At the HSE06 level, As on Ga's site next to Sn on Ga's site in zinc-blende GaAs [F-43m] (charge 0, spin 1/2, about Cs symmetry, nucleus: As with 3 Ga at 2.44 to 2.45 Å and 1 As at 2.51 Å, 2.51 Å from the atom with the most spin) (remark: the isotropic part lacks core polarization; in a test radical the isotropic part was over 25% off the all-electron value) shows a principal HFCC A(⁷⁵As), smallest in magnitude of 67.3 MHz, a principal HFCC A(⁷⁵As), intermediate in magnitude of 67.4 MHz and a largest-magnitude principal value of the ⁷⁵As hyperfine tensor of 167 MHz.